## Ta5N6 (P63/mcm), C migration by the interstitial mechanism, at rest C takes a site of N and pushes that atom out, at the highest saddle for diffusion within the (001) plane, C next to 2 N and 3 Ta
r2SCAN meta-GGA results
remark: the real crystal is probably full of vacancies, unlike this ideal one
shortest C-N interatomic distance: 1.75 Å
shortest C-Ta interatomic distance: 1.93 Å
distance from C to the nearest ideal N lattice site: 1.37 Å
carbon hopping distance: 2.66 Å

## TiN (Fm$\bar{3}$m, #225), C hopping between interstitial positions, at rest C takes a site of N and pushes that atom out, at the highest saddle for diffusion in three dimensions, C next to 2 N
r2SCAN meta-GGA results
shortest C-N interatomic distance: 1.40 Å
distance from C to the nearest ideal N lattice site: 1.50 Å
carbon hopping distance: 0.51 Å